First-principles data

Calculations on the Sn$_{4}$As$_{3}$/Si(111) contact with r2SCAN meta-GGA yield a specific interfacial energy of 0.29 J/m2.
With r2SCAN with HSE06 band edges, we obtain for crystalline Zr3WN4 on amorphous ZrO2 with 7 O/nm² between them (remark: a learned potential made the glass; doubtful) a hole barrier height of 3.628 eV.
Calculations on the Bi/AlN(10$\bar{1}$0) contact with r2SCAN meta-GGA yield a specific interfacial energy of 2.15 J/m2.
Calculations on MgTiO$_{3}$(01$\bar{1}$2) [R$\bar{3}$] with a Ta$_{3}$AlC$_{2}$(0001) [P6$_{3}$/mmc] overlayer with r2SCAN+rVV10 yield a minimum interfacial distance of 2.06 angstrom and a dipole-induced potential shift at the interface of 1.83 eV.
Calculations on the Rh$_{2}$Sb/Ge(111) contact with r2SCAN with HSE06 band edges (remark: this method failed its lab check) yield an electron barrier height of 0.71 eV and a hole barrier height of -0.06 eV.
With r2SCAN meta-GGA, we obtain for the CoAl/AlGaN$_{2}$(10$\bar{1}$0) contact a specific interfacial energy of 2.20 J/m2.
With r2SCAN+rVV10 with HSE06 band edges, we obtain for P63/mmc Cr2AlC(0001) on I-42d CuGaTe2(110) (remark: this method failed a lab check: a barrier's change between two metals on one substrate) an electron barrier height of 0.46 eV and a hole barrier height of 0.74 eV.
With a dielectric-dependent hybrid + spin-orbit coupling, we obtain for the interface of KNb$_{0.75}$Sb$_{0.25}$O$_{3}$ with PbHfO$_{3}$ grown on BaTiO$_{3}$(001) (remark: this method failed a lab check: barrier for electrons) a conduction band offset ΔE$_{c}$ (positive if lower in KNb$_{0.75}$Sb$_{0.25}$O$_{3}$) of 0.822 eV.